ZnCuPt₂ in P4/mmm, Li_{Cu} center, 1 in 8 by r²SCAN → ΔE_sub -0.8 eV
trititanium aluminide in I4/mmm, Zn_{Al} center, 1 in 9 by LDA (remark: doubtful: it includes the strain energy of another functional's geometry) → ΔE_sub 0.5 eV
NbTeBr₃ in P2/c, Se_{Te} center, 1 in 8 by LDA (remark: doubtful: it includes the strain energy of another functional's geometry) → ΔE_sub -0.4 eV
Cu₇SrO₁₂ in Im3̄, F_{O} center, 1 in 24 by LDA (remark: doubtful: it includes the strain energy of another functional's geometry) → ΔE_sub -1.8 eV
ZrTiCSe in P63mc, B substituting for C, 1 in 8 by SevenNet-0 (machine-learned potential) → ΔE_sub 0.0 eV
In3GaAs4 in Amm2, Al substituting for Ga, 1 in 4 by PET-OMat-S (machine-learned potential) → ΔE_sub -0.3 eV
Ti4SnSiN2 in P-6m2, As substituting for N, 1 in 8 by GGA-PBEsol → ΔE_sub 4.5 eV
SnAu₅ in R32, Co_{Sn} center, 1 in 4 by GGA-PBEsol (remark: doubtful) → ΔE_sub 1.6 eV